We ran LDA on In2Rh (space group Fm-3m) (remark: doubtful: it includes the strain energy of another functional's geometry) and found that its energy relative to the I4/mcm structure is 43.68 meV/atom.